Calculated properties

Q: What does PBE give for a neutral Ge vacancy in Ti2SiGe in P2/m (24-atom cell)?
A: The density of states within about 0.4 eV of the Fermi energy is 0.752 states/eV per atom.

Q: What does WC give for the titanium vanadium silicide TiVSi4 in F222?
A: The density of states within about 0.4 eV of the Fermi energy is 0.356 states/eV per atom.